crystal  symmetry  case  method  remark  result  measured
Na2BiSbSe4  Imma  -  PBE+rVV10L  -  theoretical bandgap 1.0 eV  -
CdMnCl4  C2/m  sheet, 2 layers  rev-vdW-DF2  doubtful  hole effective mass (harmonic mean over directions) 1.604 mₑ  -
TiMoS4  P-6m2  In_Mo center, 1/4 substitution  PBE+D2  -  electronic DOS in a window of about ±0.4 eV centered on the Fermi energy 0.566 states/eV per atom  -
ordered MgSe0.75Te0.25  Cm  -  DFT-PBEsol  -  shortest interatomic distance 2.555 angstrom  -
ordered Ge0.25Si0.75O2  C2  -  DFT-r2SCAN  -  a 7.053 angstrom; b 7.044 angstrom; c lattice constant 6.922 angstrom; theoretical density 2.751 g/cm^3; average nearest-neighbor distance 1.625 angstrom; average bond length from Ge to its 4 closest atoms 1.735 angstrom  -
TiMo  Cmmm  (100) surface, 7.9 Å slab  DFT-PBE  -  surface energy γ 2.4 J m⁻²  -
BaSrTi2O6  R3m  -  DFT-r2SCAN  -  theoretical bandgap 2.9 eV  Ba0.5Sr0.5TiO3 (alloy, Pm-3m): optical gap 3.96 eV (film)
Al2B3N5  R3m  Pb_Al center (site 2 of 2), 1/8 substitution  DFT (LDA)  -  total magnetic moment per cell 0.970 μ_B; largest atomic spin magnetic moment 0.238 μ_B  -
ordered W0.25Mo0.75N  P-3m1  neutral V_Mo center (site 1 of 2), 32-site supercell, all Δμ = 0 relative to the elemental phases  DFT-PBE  -  E_f 0.7 eV  -
CdInAlO4  R3m  (11-20) surface, 6.7 Å slab  PW91  doubtful: it includes the strain energy of another functional's geometry  surface energy γ 0.9 J m⁻²  -
B3 MgSe  -  (110) surface, 10.5 Å slab  rSCAN  -  theoretical Eg^dir 3.349 eV  bulk MgSe (zincblende, F-43m): band gap 4.0 eV
hexagonal ZnS  -  neutral Li_i center, supercell of 36 atoms, under zinc-rich conditions  PBEsol+D3(BJ)  doubtful: it includes the strain energy of another functional's geometry  E_f 0.5 eV  -